Simulation summary

underdense amorphous InGaZnO4 of density 4.75 g/cm³, In atom (bonded to 5 O; 3.91 Å from the defect) at an O vacancy (charge +2; the missing O was bonded to 3 In; nearest metals In at 2.3 Å, In at 2.5 Å, In at 2.7 Å, Ga at 3.2 Å and Ga at 3.6 Å); LAK on r²SCAN geometries (remark: such values missed their lab check, which had only other elements; a learned potential made the glass; the sign means little, as η is near 1); indium-115 quadrupolar coupling C_Q -181 MHz
AlMe2Cl adsorbed on α-quartz SiO2(10-10) with 7.6 vicinal silanols per nm², non-dissociative adsorption, θ = 0.76 nm⁻²; RPA@PBEsol//r²SCAN+rVV10 (remark: not checked against measurements; counts from the monomer, though the vapour can be largely dimers); adsorption energy, defined as E(adsorbate/surface) − E(surface) − E(free adsorbate) -1.18 eV